A complex of magnesium on the silicon site and antisite silicon on the carbon sublattice in 4H-SiC (No. 186) (4H polytype, charge -1, spin 1/2, on the quasi-cubic site of C and the quasi-cubic site of Si, about C3v symmetry, nucleus: Si with 3 Si at 2.17 Å and 1 Mg at 2.40 Å, part of the defect and with the most spin) was studied in DD-PBE0 on HSE06 geometries, where its spin-up minus spin-down electron count in the atom's Voronoi cell equals 0.428 electrons.

Within LAK with a full core hole on r²SCAN geometries, an O atom (of a hydroxyl; neighbours In at 2.08 Å (which has 5 O), In at 2.10 Å (5 O); H at 0.997 Å; 1.0 Å from the defect) at interstitial H (charge +1; as a hydroxyl; nearest metals Zn at 2.5 Å, In at 2.6 Å, In at 2.7 Å, In at 3.1 Å and Zn at 3.1 Å) in amorphous In-Zn mixed oxide with a molar In-to-Zn ratio of 2:1 (1 eV broadening, energy scale calibrated to ZnO's measured peak) (remark: such values missed their lab check; a learned potential made the glass; includes a lasting rearrangement of the glass) is found to have an E_onset (O K-edge, σ = 0.25 Mb) of 532.43 eV, an O K-edge XAS centroid (528–548 eV) of 539.60 eV, a location of the 1st of 2 maxima in the O K-edge absorption cross-section of 533.7 eV and an O K-edge XAS peak position (peak 2 of 2) of 540.3 eV.

Within HSE06, technetium on the zirconium site in monoclinic ZrO2 (No. 14) (charge -3, spin 1, about C1 symmetry, nucleus: Zr with 7 O at 2.05 to 2.29 Å, 3.19 Å from the atom with the most spin) (remark: not checked against measurements; this charge is never the stable one; the ground state is unsure) is found to have a quadrupolar coupling constant of ⁹¹Zr of -26.5 MHz and a η_EFG of 0.47.

Within HSE06 on r²SCAN geometries, a Zn atom (bonded to 4 O and 1 H; to 5 O without the defect; 1.77 Å from the defect) at interstitial H (charge -1; as H on metal; nearest metals Zn at 1.6 Å, Zn at 1.8 Å, In at 2.6 Å, Ga at 3.1 Å and Ga at 3.4 Å) in amorphous oxide with a metal composition of In:Ga:Zn = 2:3:1 (remark: such values missed their lab check; a learned potential made the glass; usually not the lowest form at this charge; includes a lasting rearrangement of the glass) is found to have a zinc-67 quadrupolar coupling C_Q of 11.0 MHz.

Within transition-state theory on rev-vdW-DF2//r²SCAN+rVV10, the reaction NH2N(CH3)2(g) → NH2* + N(CH3)2* (dissociative adsorption; NH2 goes to the In rest atom and N(CH3)2 to the In adatom) at an adatom and the nearest rest atom (bare In and bare In) on clean InN(0001)-2×2 with In adatoms (1.30 nm² cell) (remark: r2SCAN+rVV10 missed its lab check on barriers; its electronic state is in doubt; the surface has already gained unpaired spins) is found to have a log10 of the rate constant in s⁻¹ from the adsorbed state at 400 °C of 8.3, a log10 of the rate constant in s⁻¹ from the adsorbed state at 550 °C of 9.2 and a log10 of the rate constant in s⁻¹ from the adsorbed state at 700 °C of 9.9.

Within HSE06-D3(BJ)//r²SCAN+rVV10, the ligand transfer F* + AlCl3 → Cl* + AlFCl2, which hands Cl to a top La atom (originally bonded to 9 F) on LaF3(0001) (1.33 nm² cell) (remark: not checked against measurements) is found to have an E_ads before reaction (negative = bound) of -2.42 eV, a ΔE_rxn (separated reactants → separated products) of -0.45 eV, an energy of the adsorbed product state with respect to the separated reactants of -3.06 eV and an energy change on desorption of the gaseous product of 2.60 eV.

Within PBEsol, a CuInP2S6-type CuBiP2S6 monolayer (in a form with no polar shift, on its own relaxed lattice) (remark: not checked against measurements) is found to have a total energy minus that of the polar form of 205.75 meV per 10-atom cell.

Within LDA, an antiparallel (AP) bilayer with MgBr2 above HfSe2 in the sliding transition from initial AbC AcB to final AbC BaC stacking (sites lettered from the bottom, anions in capitals, strained to a common lattice) (remark: not checked against measurements) is found to have an a-axis lattice constant of 3.703 Å, a change in the potential step ΔV = V(vacuum above) − V(vacuum below) of -80.0 mV, a switchable 2D sheet polarization (half the size of the change in dipole per area normal to the plane) of 0.354 pC/m, an interlayer sliding energy barrier E_b from AbC AcB stacking order of 17.41 meV per unit cell, an E_b per area for sliding from AbC AcB stacking order of 1.466 meV Å⁻² and an interlayer sliding energy barrier E_b from AbC BaC stacking order of 6.17 meV per unit cell.

Within r2SCAN, bismuth in place of an palladium atom in amorphous Pd80Si20 (mean over sites) (remark: not checked against measurements; a learned potential made the glass; sites were chosen for an easy hop of the host's atom) is found to have a hopping barrier to a neighbouring vacant Pd site of 0.22 eV.

Within r2SCAN, an In atom (bonded to 6 O; 3.62 Å from the defect) at an O vacancy (charge +2; the missing O was bonded to 4 In; nearest metals In at 2.1 Å, In at 2.4 Å, In at 2.6 Å, In at 3.1 Å and In at 3.1 Å) in amorphous In-Zn mixed oxide with a molar In-to-Zn ratio of 5:1 (remark: such values missed their lab check, which had only other elements; a learned potential made the glass) is found to have a ¹¹⁵In quadrupole coupling C_Q (eQV_zz/h) of -231 MHz and a quadrupolar asymmetry of 0.40.

aqueous Ta-O scission with F⁻ as the etching species (TaO(OH)2-OTaO(OH)2 cluster for Ta2O5) (6 further explicit waters, etchant at 1 mol/L, a path on which the metal first binds the new group) was studied in ωB97M-V/SMD//B3LYP-D4 (remark: this method missed its lab check; includes the metal's uptake of water; the metal may hold too few waters; forms with a further bridge, which can be much lower, were left out), where its ΔG of the product complex vs. separated reactants (25 °C) equals -108.3 kJ/mol.

Within HISS, a complex of aluminum on the silicon site and the hydrogen interstitial in β-Si3N4 (net spin 0 μB at charge 0 and 1 μB at charge -1, in a metastable form at charge 0) (remark: a lower electronic state was found; one charge is never the lowest (negative U); the carrier changes its orbital on the way; one vibration describes it poorly; from an extrapolated curve; such barriers missed their lab check, and real ones can be far lower) is found to have a classical e⁻ capture barrier (CCD curve crossing, q_initial = 0) of 0.33 eV, a nonradiative electron capture barrier in the Marcus approximation, charge state 0 before capture of 0.37 eV and a nonradiative hole capture barrier in the Marcus approximation, charge state -1 before capture of 0.09 eV.

Within r²SCAN+rVV10, a bilayer of HfSSe (Se-Hf-S from the bottom) on HfSSe (S-Hf-Se from the bottom) with its upper layer shifted 7/12 of the cell's long diagonal from AbC CaB stacking (sites lettered from the bottom, anions in capitals, AbC AbC is at 1/3) (remark: not checked against measurements) is found to have an E − E(AbC AbC) of 24.90 meV per unit cell and a vertical distance between the nearest atomic planes of adjacent layers of 3.303 Å.

Within r²SCAN+rVV10, an isolated Al2O3(010) slab of 10 cation layers built from the θ phase (C2/m) (indexed on a 11.8 × 2.9 × 5.6 Å cell, with 3 HF taken up on each face per 64 Å² cell) (remark: not checked against measurements) is found to have a longitudinal surface stress along the 5.61 Å edge of the surface cell (negative if compressive) of -1.11 N/m, a surface stress perpendicular to the 5.61 Å cell edge (tensile positive) of -0.17 N/m and a magnitude of the surface shear stress along the 5.61 Å cell edge of 0.40 N/m.

Se-doped 3C-SiC (F-43m) with 6.25% of the C sites substituted (3.0×10²¹ cm⁻³) (periodic array of neutral dopants, at the undoped r2SCAN lattice, no spin-orbit coupling) was studied in r2SCAN (remark: not checked against measurements), where its electron–dopant scattering potential (rms matrix element × cell volume) for states 1.44 Å⁻¹ apart and 0.00 eV from the band edge equals 150 eV Å³.

A complex of zirconium on the silicon site and zirconium on the silicon site in low quartz (SiO2) (net spin 1 μB at charge +1 and 0 μB at charge 0) was studied in HSE06 + one-dimensional multiphonon theory (remark: it has rearranged away from the named sites; the pair isn't bound at some charges; one vibration describes it poorly; from an extrapolated curve; other routes probably dominate; such values missed their lab check badly, and real capture can be far faster), where its hole capture cross-section σ_p at 300 K via direct multiphonon emission, defect charge q = 0 before capture equals 4e-19 cm², its hole capture cross-section σ_p at 150 K via direct multiphonon emission, defect charge q = 0 before capture equals 2e-21 cm², its hole capture cross-section σ_p at 450 K via direct multiphonon emission, defect charge q = 0 before capture equals 3e-18 cm², its hole capture coefficient C_p at 300 K by direct multiphonon capture, initial charge state 0 equals 2.3e-12 cm³/s and its local Arrhenius activation energy of the cross-section for capturing a hole at charge 0, near 300 K equals 0.15 eV.